Simulation summary

Mo2VSi6 [C222]; r²SCAN; V/N: 13 Å³/atom
NiCuO2 [C2/m]; r²SCAN+U; energy above the convex hull: 31 meV/atom; D_calc: 6.65 g/cm3
Ir2ScSiB [I4mm]; r²SCAN; ωp: 5.38 eV; √⟨v_F²⟩: 7.73 ×10⁵ m/s; resistivity–mean free path product (ρλ): 13.2 ×10⁻¹⁶ Ω m²; minimum plasma energy ħω_p: 4.82 eV; maximum plasma energy ħω_p: 6.36 eV; ρλ product along the best axis: 9.70 ×10⁻¹⁶ Ω m²
Cs2SiB4S9 [C2]; r²SCAN+SOC; bandgap (r2SCAN, SOC included): 2.65 eV
La2Pd3PtGa2 [P3m1]; r²SCAN; ωp: 4.57 eV; √⟨v_F²⟩: 5.90 ×10⁵ m/s; resistivity–mean free path product (ρλ): 15.0 ×10⁻¹⁶ Ω m²; minimum plasma energy ħω_p: 3.15 eV; maximum plasma energy ħω_p: 5.13 eV; ρλ product along the best axis: 12.5 ×10⁻¹⁶ Ω m²
Mo2Sb3 [C2/m]; r²SCAN (remark: metallic, and in good metals electrons carry most of the heat); bulk/shear modulus ratio: 1.60; speed of longitudinal sound waves: 4.84 km/s; transverse elastic wave velocity vt: 2.83 km/s; Debye sound velocity vD: 3.14 km/s; Debye temperature: 337 K; κ_min: 0.76 W/m·K
Tl3CeAc2Te6 [C2/m]; r²SCAN+rVV10; VBM-referenced center of mass of the occupied Te 5p partial DOS: -2.03 eV
Al2AgIr2CrTi2 [P-4m2]; r²SCAN; CIE 1976 lightness: 77; CIE 1976 a* coordinate: -2; b* coordinate in CIELAB colour space: 5; chroma (C*ab): 5
Rb2Li2PuO4 [C2/m]; r²SCAN+U; occupation n_2p per O atom: 5.1; VBM-referenced center of mass of the occupied O 2p partial DOS: -2.35 eV
Mo9Se11 [P63/m]; r²SCAN; bare intraband plasma frequency ħω_p: 0.71 eV; lowest unscreened intraband plasma energy over electric-field directions: 0.54 eV; lowest bulk plasmon energy: 21.64 eV; solar energy absorption of an opaque layer: 63 %; T_lum (film thickness 10 nm): 39 %; spectral extent of optical hyperbolicity: 0.00 eV
In3Zr2Hf3 [Pmmm]; r²SCAN; ρ × λ (worst axis): 24.3 ×10⁻¹⁶ Ω m²
Ga3Np [Pm-3m]; r²SCAN; occupation n_6d per Np atom: 3.1; EF-referenced center of mass of the occupied Np 6d partial DOS: -2.91 eV; occupation n_5f per Np atom: 4.0; EF-referenced center of mass of the occupied Np 5f partial DOS: -1.17 eV; occupation n_4s per Ga atom: 1.0; EF-referenced center of mass of the occupied Ga 4s partial DOS: -5.92 eV
MnMg2BiO6 [Cmcm]; r²SCAN+U shifted to the HSE06 gap; direct absorption onset at α = 1 μm⁻¹: 3.53 eV; computed offset of the absorption onset above the band gap: 0.03 eV; direct absorption onset at α = 10 μm⁻¹: 3.58 eV; α_dir(589 nm): 0.00 per μm; limiting efficiency of a 0.5-micrometre-thick solar cell based on the direct absorption spectrum: 1.1 %
C18H14BrN3O2 [P-1]; r²SCAN+rVV10 shifted to the HSE06 gap; computed offset of the absorption onset above the band gap: 0.02 eV; direct absorption onset at α = 10 μm⁻¹: 2.36 eV; α_dir(589 nm): 0.00 per μm; limiting efficiency of a 0.5-micrometre-thick solar cell based on the direct absorption spectrum: 15.1 %
AlPtSe4 [P2/m]; r²SCAN+rVV10; real permittivity ε′ at 633 nm: 7.5; imaginary dielectric function ε2(633 nm): 7.9
Zr4CaN6 [Cmcm]; r²SCAN; elastic stiffness constant C11: 436 GPa; elastic stiffness constant C12: 84.1 GPa; elastic stiffness constant C13: 94.8 GPa; elastic stiffness constant C22: 395 GPa; elastic stiffness constant C23: 124 GPa; elastic stiffness constant C33: 265 GPa
PaLaSr2S6 [R3]; HSE06; computed band gap Eg: 3.4 eV
AuBa8N2 [C2/m]; r²SCAN+rVV10; V/N: 51 Å³/atom
Cr4GaTe8 [F-43m]; r²SCAN+rVV10; formation energy per atom: -0.4 eV atom⁻¹
MoWZr [Imma]; r²SCAN; formation energy per atom: -0.1 eV atom⁻¹
PuY3Rb3Se8 [R-3m]; r²SCAN+rVV10; V/N: 32 Å³/atom
Ca2In2Ga [C2/m]; r²SCAN; V/N: 27 Å³/atom
Ba3P3I2 [Pnma]; r²SCAN+rVV10; elastic stiffness constant C44: 16.4 GPa; elastic stiffness constant C55: 13.8 GPa; elastic stiffness constant C66: 23.6 GPa
Ru6HfP4 [P-6m2]; r²SCAN; interband ε2 at 0.5 eV: 24; interband ε2 at 0.75 eV: 27; interband ε2 at 1 eV: 32; interband ε2 at 1.25 eV: 26; interband ε2 at 1.5 eV: 26; interband ε2 at 2 eV: 26
Cu2CoSc2 [I4/mmm]; r²SCAN; volume-normalised absorption cross-section of a small spherical particle in water over 400–700 nm: 14 μm²/μm³; volume-normalised absorption cross-section of a small spherical particle in water over 700–1350 nm: 7.5 μm²/μm³
Mo [Pm-3n]; r²SCAN; shear modulus G: 104 GPa; tensile modulus: 276 GPa; Poisson's ratio ν: 0.33; D_calc: 10 g/cm3; hydrostatic bulk modulus: 268 GPa; elastic anisotropy index Aᵁ: 1.2 [measured: Mo (Im-3m): shear modulus = 125.6 GPa, density = 10.22 g/cm³ (at STP), bulk modulus = 261 GPa (293 K); Mo (bcc, Im-3m): Young's modulus = 330 GPa (293 K), Poisson's ratio = 0.32 (298 K)]
Zr13Hf2 [P-1]; r²SCAN; DOS(EF): 0.83 per eV per atom
Ni15Co2Ca2 [R-3m]; r²SCAN; minimum Co–Co interatomic distance: 2.22 Å; minimum Ni–Ni interatomic distance: 2.35 Å; nearest-neighbour bond length d(Ca–Ni): 2.93 Å
Ga5AuRh6 [Cmmm]; r²SCAN; CIE 1976 lightness: 76; CIE 1976 a* coordinate: 0.00; b* coordinate in CIELAB colour space: 0.00; chroma (C*ab): 0.00
BaRb2P2O7 [R32]; r²SCAN; electron effective mass mn* (density of states): 0.52 mₑ; effective density of states for electrons at T = 300 K: 9.5e+18 cm^-3; CB1–CB2 separation: 1.94 eV; effective mass (holes): 6.1 mₑ; hole DOS effective mass: 6.6 mₑ; valence-band effective DOS at 300 K: 4.3e+20 cm^-3
Al3Zn2Ba2 [C2/m]; r²SCAN; R(450 nm): 50 %; R(550 nm): 48 %; R(633 nm): 48 %; R(650 nm): 49 %
BaSb2F8 [C2/m]; r²SCAN+rVV10; nearest-neighbour bond length d(Sb–F): 1.98 Å; nearest-neighbour bond length d(Ba–F): 2.65 Å